clean Si(111)-2×2 with adatoms, band of the antisymmetric deformation of SnH3 bonded to Si (2 modes per cell) at the reacting site after the step SnH4(g) → SnH3* + H* (at an adatom and the nearest rest atom (bare Si and bare Si)), in-plane cell area of 1.5 nm² by PBEsol (remark: the product may have lower forms) -> intensity-weighted band centre (harmonic) 682 cm^-1
a-InGaZnO (In:Ga:Zn = 1:1:2), Zn atom (bonded to 4 O at 1.90 to 2.13 Å), sample 5, generated by quenching, no defect introduced by r2SCAN with semicore states (remark: such values missed their lab check; a learned potential made the glass; the sign means little, as η is near 1) -> ⁶⁷Zn NMR quadrupolar coupling parameter C_Q 27.3 MHz